Simulation summary

- Mn2PtAl [I4/mmm]: DFT-r2SCAN calculated bandgap 0.00 eV
- Ta7Bi [F4132], spin-restricted: DFT-r2SCAN calculated bandgap 0.00 eV
- Ti3V2MoB12 [P6/mmm]: DFT-HSE06 calculated bandgap 0.00 eV
- Cd3P2 [R-3]: DFT-HSE06 calculated bandgap 0.38 eV [experimental value: Cd3P2 (tetragonal, P42/nmc): band gap 0.55 eV (low (cryogenic) temperature)]
- BiVO4 (bismuth orthovanadate) [Cmc21]: G0W0 with spin-orbit coupling calculated bandgap 3.20 eV
- CdGa2SnP4 [I-4]: DFT-HSE06 calculated bandgap 1.47 eV
- Th2ScP2ON [R3m]: DFT-HSE06 calculated bandgap 1.12 eV
- ZrN2O5 [P-1]: HSE06+D3 calculated bandgap 4.51 eV